Calculated properties

Formula  Case  Theory  Remark  Decades of uptake selectivity, TiN(100) over SiO2, at 250 °C  Decades of uptake selectivity, TiN(100) over SiO2, at 400 °C  Decades of uptake selectivity, TiN(100) over SiO2, at 550 °C
bare TiN(100) vs. a-SiO2, σ(OH) = 4.1 nm⁻²  initial uptake of MoOF4 after the inhibitor aniline (100 Pa; a layer with a one-molecule gap in each cell wherever it stays), under 10 Pa of precursor  transition-state theory on rev-vdW-DF2//r2SCAN+rVV10 (no better than guessing on published processes)  this method missed its lab check on sticking probabilities; first steps on ideal surfaces, not a film's selectivity; one patch of a glass that a learned potential made; the slab has a lower form; this approach missed its lab check on selectivity; uptake on TiN(100) may be too high  0.7  1.5  2.1